Computed values

| crystal | space group | system | method | remark | isotropic component of the ¹⁷⁷Hf hyperfine tensor [MHz] | ¹⁷⁷Hf anisotropic hyperfine parameter b (A∥ = a + 2b) [MHz] |
|---|---|---|---|---|---|---|
| monoclinic HfO2 | P21/c | Y_Hf–W_Hf, charge -1, spin 1, about C1 symmetry, nucleus: Hf with 7 O at 2.05 to 2.25 Å, 3.41 Å from the atom with the most spin | HSE | hardly checked against measurements for such a metal; the isotropic part lacks core polarization | 7.63 | -0.23 |